Calculated properties

Calculations on C at the N position (CN) in Ca₂NF (Fd3̄m) (at the chemical potential limit most favorable to the defect) with r2SCAN with HSE06 band edges (remark: further charges may be stable) yield a defect formation energy at mid-gap of 2.03 eV.

With r²SCAN, we obtain for the (010) surface of EuCuIn4 (Cmcm) (ending in half a plane of In over In) a specific surface energy of 0.8 J/m^2.

Calculations on the (001) surface plane of CaCu₂O₄ (Pmna) (terminated by half a plane of O over Cu, from the bulk band edges) with HSE06 yield an E_vac − E_VBM of 8.1 eV.

With DD-RSH-CAM, we obtain for a vacancy on the O sublattice (VO) in PrOBr (P4/nmm) (remark: further charges may be stable; 4f levels left out) a (2+/+) defect level above the top of the valence band of 3.11 eV, a (2+/+) defect level below the bottom of the conduction band of 3.31 eV, a (+/0) defect level above the top of the valence band of 4.05 eV and a (+/0) defect level below the bottom of the conduction band of 2.37 eV.